| Crystal | Symmetry | Functional | Calculated bandgap energy [eV] |
|---|---|---|---|
| GeHfSiO6 | P1, no. 1 | DFT-PBEsol | 4.45 |
| Al2B4N5Sb | P-3m1, no. 164 | PBE+D3(BJ) | 0.00 |